First-principles data

Q: What does PBEsol ΔSCF on r²SCAN+rVV10 geometries give for a C atom (in C16H42N4Zr; bonded to 3 H and C; one of 8 alike) of reacted Zr(NEt2)4 (turned into C16H42N4Zr (with H2 from the slab, on O)) on α-cristobalite SiO<sub>2</sub>(101) surface with 4.9 single silanol groups per nm² (areal coverage of 0.61 per square nanometer) (remark: not checked against measurements; other products may be lower)?
A: The core-level C 1s binding-energy shift (relative to C bonded to 3 H and C in gaseous Zr(NEt2)4) is 0.69 eV.

Task: estimate the scalar-relativistic CCSD(T) result for the O + Cd system (two neutral atoms in free space) (most stable electronic state found within the spin-unrestricted approach) (remark: unlike r2SCAN's).
Answer: net unpaired electron count at an internuclear distance of 2 Å 0.00

Q: What does PBE0-D3(BJ)//ωB97X-D3(BJ) give for the product complex (PC) for the silylation SiH<sub>3</sub>N(CH<sub>3</sub>)<sub>2</sub>(g) + SiH<sub>2</sub>Cl<sub>2</sub>(g) → SiH<sub>3</sub>SiHCl<sub>2</sub>(g) + HN(CH<sub>3</sub>)<sub>2</sub>(g) (spin multiplicity 1) (remark: not checked against measurements)?
A: The relative enthalpy ΔH at 298 K (isolated reactants taken as zero) is 4.6 kJ/mol.

Task: estimate the r2SCAN meta-GGA result for the asymmetric 48.2° grain boundary (5 -7 1)/(-1 -1 1) (Σ15) in L12 Al3Lu.
Answer: excess volume per unit area 0.33 Å, minimum Al-Al distance 2.55 Å, minimum Al-Lu distance 2.75 Å and minimum Lu-Lu distance 3.22 Å

Q: What does optB88-vdW//PBE0-D3(BJ) give for the gas-phase reaction SiCl3CH2CHCH2 → SiCl3CHCHCH2 + H (remark: not checked against measurements)?
A: The reaction enthalpy at 298 K is 345.5 kJ/mol.

Q: What does DD-RSH-CAM give for interstitial tantalum (Ta<sub>i</sub>) in GaN?
A: The shortest Ta–N bond length, q = +5 is 1.85 Å and the shortest Ta–N bond length, q = +1 is 2.00 Å.

Q: What does r²SCAN+rVV10 give for a surface Ru atom (bonded to O and 9 Ru, and to Cl of the adsorbate; 1.1 Å below the adsorbate-free surface's top heavy atom; one of 2 alike) beside the adsorbed product of the step HfCl4 → HfCl3* + Cl* on (2×2)-O/Ru(0001) (0.25 ML, hcp hollow) (areal coverage of 0.99 per square nanometer) (remark: the product may have lower forms)?
A: The r(Ru-O) is 2.03 Å, the shortest Ru–Ru bond is 2.58 Å, the maximum bond distance r<sub>max</sub>(Ru–Ru) is 2.85 Å and the ruthenium–chlorine bond distance to the adsorbate is 2.51 Å.

Q: What does HSE06 hybrid DFT give for vacant O site near the boundary between non-crystalline Al<sub>2</sub>O<sub>3</sub> and non-crystalline InGaZnO<sub>4</sub> (0.4 Å into the amorphous Al2O3 from interface 2, total charge 0, reaction: the O vacancy + H2 → 2 H on its cations) (remark: one path at one site in one model; the H2 is bound to the site; the start is hardly a minimum; not checked against measurements)?
A: The initial-state energy relative to the isolated neutral site and gas-phase H<sub>2</sub> is 1.38 eV.

Q: What does r2SCAN meta-GGA give for wurtzite GaN with Zn on 16.7% of the cation sites and Zr on 16.7% of the cation sites (stress-free, one quasi-random Ga32Zn8Zr8N48 cell, lowest unconstrained path found for polarization reversal in 48 formula units) (remark: not checked against measurements)?
A: The activation barrier for ferroelectric switching is 81.3 meV per formula unit.

Q: What does ωB97M-V//ωB97X-D3(BJ) give for gaseous Co(acac)⁻ (quartet, anion of: (acetylacetonato)cobalt) (remark: the doublet is spin-contaminated, so the true gap may differ much)?
A: The doublet-state electronic energy with respect to the quartet state is 0.34 eV.

Q: What does r2SCAN meta-GGA give for GaAs (space group No. 216)?
A: The Bader charge of Ga (on the site beside 4 As) is 0.75 e and the Bader charge of As (on the site beside 4 Ga) is -0.75 e.

Q: What does r2SCAN meta-GGA give for a titanium substitutional on aluminum (TiAl) in NiAl (space group No. 221)?
A: The point-defect relaxation volume from a 216-site supercell calculation is 3.6 Å³, the minimum interatomic distance between the defect atom and Ni is 2.48 Å and the Q<sub>Bader</sub>(Ti), defect atom is 1.41 e.

Q: What does GGA-PBEsol give for polar orthorhombic (Pca21) Hf0.5Zr0.5O2 with uncompensated vacancies on 3.12% of the O sites ((111) film at -2% biaxial strain, one quasi-random Hf16Zr16O62 cell, single domain, axis 1 the long one and 3 along the polarization as counted from fluorite) (remark: not checked against measurements)?
A: The second-order elastic constant C44 is 89 GPa, the second-order elastic constant C55 is 98 GPa and the second-order elastic constant C66 is 136 GPa.

Task: estimate the HSE06 on r²SCAN geometries result for an O atom (bonded to 2 In and 1 Ga; 2.78 Å from the defect) at interstitial H (charge +1; as a hydroxyl; nearest metals Ga at 2.3 Å, Zn at 2.5 Å, In at 2.7 Å, Ga at 2.7 Å and Zn at 2.8 Å) in amorphous In-Ga-Zn oxide (In:Ga:Zn = 2:1:1) (remark: such values missed their lab check; a learned potential made the glass).
Answer: ¹⁷O quadrupole coupling constant (C_Q) 5.64 MHz

Task: estimate the r²SCAN+rVV10 result for the reaction O-[C3H9Si]* + Hf(NMe2)4 → O-Hf(NMe2)3* + [C3H9Si]NMe2 (Hf(NMe2)4 = tetrakis(dimethylamido)hafnium) at a full inhibitor layer of (diethylamino)trimethylsilane (bound by SiMe3(NEt2) + H* → SiC3H9* + C4H11N; 2.5 per nm²) on amorphous HfO<sub>2</sub> with 6.7×10¹⁴ OH/cm² (1.19 nm² of surface per supercell) (remark: not checked against measurements; an unconfirmed saddle; one patch of a glass that a learned potential made; other bonds change too).
Answer: TS energy relative to separated reactants 0.84 eV and activation barrier from the adsorbed state 1.73 eV

Task: estimate the ωB97M-V//r²SCAN+rVV10 result for the reaction SiMe3(NHSiMe3) → hmds* + H* (by N-H scission, opening one of the surface's Si-N bonds; SiMe3(NHSiMe3) = hexamethyldisilazane) on amorphous Si<sub>3</sub>N<sub>4</sub> film surface with NH<sub>2</sub> and NH site densities of 4.3 and 4.3 nm⁻², respectively (1.16 nm² of surface per supercell) (remark: not checked against measurements; its edge-sharing tetrahedra may be unusually reactive; one patch of a glass that a learned potential made; the slab has a lower form).
Answer: reaction energy with the products still adsorbed and the surface annealed, referenced to the separated reactants -0.23 eV

Q: What does r2SCAN meta-GGA give for an O vacancy near the interface between monoclinic HfO<sub>2</sub>(001) and amorphous SiO<sub>2</sub>, HfO<sub>2</sub> on top (2.2 Å into the amorphous SiO2 from interface 1, total charge 0, reaction: among the atoms of Si-Si + a free H atom, a step that breaks Si-Si and Si-O and forms Si-H) (remark: one path at one site in one model; a more direct path may be much lower; not checked against measurements)?
A: The energy of the transition state relative to the neutral site alone and a free H atom is -0.04 eV.

Task: estimate the rev-vdW-DF2 result for the reaction Ir(EtCp)(CO)2(g) → Ir(s) + 23/4 C(s) + CO2(g) + 9/4 CH4(g) (remark: this method missed its lab check, putting depositions too far uphill).
Answer: reaction energy from total electronic energies -3.76 eV, Gibbs reaction energy at 200 °C, all gases at 1 bar each -4.97 eV, Gibbs reaction energy at 300 °C, all gases at 1 bar each -5.19 eV and Gibbs reaction energy at 400 °C, all gases at 1 bar each -5.40 eV

Q: What does r²SCAN+rVV10 give for adsorbed XeF<sub>2</sub> on Si(110):H with every surface Si site bearing one H (coverage 0.80 per nm², reacted: split into Xe (unbound) and 2 × F (on Si), 2 Xe-F bonds opened) (remark: not checked against measurements; other products may be lower)?
A: The reactive chemisorption energy, gas-phase reference (negative = exothermic) is -6.35 eV.

Q: What does PBEsol on HSE06 geometries give for a complex of a magnesium substitutional on silicon and interstitial hydrogen (Mg<sub>Si</sub>–H<sub>i</sub>) in 4H-SiC (4H polytype, charge state +1, S = 1, at the quasi-cubic Si site, approximately Cs symmetry)?
A: The total net spin on carbon atoms is 1.78 electrons, the total net spin on hydrogen atoms is 0.00 electrons, the total net spin on magnesium atoms is 0.07 electrons and the total net spin on silicon atoms is 0.15 electrons.

Q: What does r²SCAN on r²SCAN+rVV10 geometries give for a C atom (in C5HF6O2; bonded to O and 2 C; one of 2 alike) of reacted hexafluoroacetylacetone (enol) (split into C5HF6O2 (on Zr) and H (on O)) on bare monoclinic ZrO2(-111) (coverage 0.75 per nm²) (remark: other products may be lower; less sure, as electrons probably drifted into a level that the hole pulls down)?
A: The Bader charge on core-ionised C, counting the hole's positive charge is -0.23 e and the Bader electrons gained by the adsorbate upon core-hole creation (overestimates the charge transfer) is 0.27.

Task: estimate the optB88-vdW//rev-vdW-DF2 result for the adsorbate reaction H<sub>2</sub>* + Br* ⟶ HBr* + H* on the (110) surface of tungsten (remark: not checked against measurements).
Answer: reaction energy at infinite separation of the adsorbed species 1.45 eV

Q: What does r2SCAN meta-GGA give for a peroxide defect formed by hole self-trapping (charge state +2) in a-InGaZnO<sub>4</sub> (charge +2, as a peroxide ion, with O bonded to Zn at 1.98 Å, Zn at 2.15 Å, and O bonded to Ga at 1.96 Å, Zn at 2.04 Å) (remark: a learned potential made the glass; the holes would rather be in the valence band)?
A: The internuclear separation of the bonded O–O pair is 1.509 Å, the ω<sub>max</sub> of the defect (harmonic, host fixed) is 794 cm^-1 and the average Bader charge of those O atoms is -0.69 e.

Q: What does GGA-PBEsol give for polar orthorhombic (Pca21) ZrO2 with Ce on 6.25% of the cation sites ((001) film at -2% biaxial strain, one quasi-random Zr30Ce2O64 cell, single domain, axis 1 the long one and 3 along the polarization as counted from fluorite) (remark: not checked against measurements)?
A: The piezoelectric tensor element e33 is -1.01 C/m², the piezoelectric tensor element e31 is -0.71 C/m², the piezoelectric tensor element e32 is -1.87 C/m², the piezoelectric tensor element e15 is -0.01 C/m² and the piezoelectric tensor element e24 is 0.91 C/m².

Task: estimate the r2SCAN meta-GGA result for amorphous indium gallium zinc oxide (In:Ga:Zn = 1:3:2 in atomic ratio) with interstitial hydrogen (number of atoms: 168, sample index: 8, Fermi level: CBM, reference: ½H<sub>2</sub>) (remark: a learned potential made the glass; not checked against measurements).
Answer: formation energy E^f[X^q] of the lowest-energy site, q = +1 -0.90 eV and formation energy at the most stable site in charge state -1 (hydride only at charge -1) 0.61 eV

Q: What does r²SCAN+rVV10//rev-vdW-DF2 give for the AlH(CH3)2F* + RuF4* → Ru(CH3)F4* + AlH(CH3)F* step on the (100) surface of RuAl with Al termination (remark: the same calculation in rev-vdW-DF2 missed its lab check; the barrier may be too low, as DFT didn't follow the whole path)?
A: The activation barrier from reactants adsorbed at infinite separation is 1.57 eV.

Task: estimate the harmonic transition-state theory on optB88-vdW//rev-vdW-DF2 result for the fragmentation of the cyclic adsorbate CH(SiCl<sub>3</sub>)CHCHCHCH into Cp and SiCl<sub>3</sub> adspecies on the silicon-terminated (112) facet of tetragonal MoSi<sub>2</sub> (remark: the same calculation in rev-vdW-DF2 missed its lab check on barriers; the saddle is mainly another motion than the bond's breaking).
Answer: log10 of the rate constant of the forward reaction in s⁻¹ at 200 °C -3.5, log10 of the rate constant of the forward reaction in s⁻¹ at 300 °C -0.5, log10 of the rate constant of the forward reaction in s⁻¹ at 400 °C 1.6 and log10 of the probability of reaction per surface impingement from the gas at 300 °C -2.8

Task: estimate the r²SCAN-D4//ωB97X-D3(BJ) result for the gas-phase dissociative ionization e⁻ + ZrCp(NH2)3 → ZrCp(NH2)2 + NH2⁺ + 2 e⁻ (remark: not checked against measurements).
Answer: 0 K thermochemical threshold energy 14.94 eV

Task: estimate the harmonic transition-state theory on r²SCAN+rVV10//rev-vdW-DF2 result for the surface reaction CH<sub>3</sub>C(CH)NC(CH<sub>3</sub>)(O)O_ads → CH<sub>3</sub>C(CH)NC(CH<sub>3</sub>)O_ads + O_ads on single-crystal Cu(111) (remark: the same calculation in rev-vdW-DF2 missed its lab check on barriers).
Answer: log10 of the rate constant of the forward reaction in s⁻¹ at 200 °C 10.8, log10 of the rate constant of the forward reaction in s⁻¹ at 300 °C 11.2, log10 of the rate constant of the forward reaction in s⁻¹ at 400 °C 11.5 and base-10 logarithm of the per-site reverse rate constant in s⁻¹ at 300 °C and unit coverages 4.4

Task: estimate the HSE06 on r²SCAN geometries result for Ni interstitial in a-Si<sub>3</sub>N<sub>4</sub> (charge state q = -1, electron chemical potential at midgap, average over the cells' most stable sites) (remark: not checked against measurements; a learned potential made the glass; the guest binds to a flaw of the glass in some cells; charge or spin leaves the guest in some cells).
Answer: formation energy with μ_Ni set to the energy of an isolated Ni atom -2.02 eV

Q: What does rev-vdW-DF2 give for Si_Mo defect in a free-standing 2H-MoSe<sub>2</sub> monolayer (remark: such values missed their lab check)?
A: The donor level (+/0) above E<sub>v</sub> is -0.06 eV, the donor level (+/0) below E<sub>c</sub> is 1.55 eV, the ε(+1/0) vs. vacuum is -5.59 eV, the acceptor level (0/-) above E<sub>v</sub> is 0.83 eV, the acceptor level (0/-) below E<sub>c</sub> is 0.67 eV and the ε(0/-1) vs. vacuum is -4.71 eV.

Task: estimate the r²SCAN-D4//ωB97X-D3(BJ) result for electron-impact dissociative attachment of NFCl<sub>2</sub> gas forming NFCl and Cl⁻ (remark: not checked against measurements).
Answer: 0 K thermochemical threshold energy -2.17 eV